First-principles data

| Formula | Space group | Case | Theory | Remark | Result |
|---|---|---|---|---|---|
| MnFe5CoNi5 | P4mm | Cr substituting for Fe (site 4 of 5), 10% Cr | r²SCAN | doubtful: the cell isn't fully relaxed | density of states within about 0.4 eV of the Fermi level 0.741 states/eV per atom; spin polarisation near the Fermi level -39.96 %; net spin moment of the cell 43.83 μB; largest spin moment on one atom 3.620 μB |
| rhombohedral Al<sub>2</sub>Y<sub>4</sub>La | No. 166 | (10-11) face, 13.5 Å thick film | WC | - | computed band gap 0.0 eV |
| tetragonal Zn<sub>4</sub>Ru | No. 87 | (110) face, 4.4 Å thick film | PBEsol | - | work function 3.5 eV |
| orthorhombic TaLaO<sub>4</sub> | - | (110) face, 11.4 Å thick film | HSE06 | - | computed smallest direct gap 5.629 eV |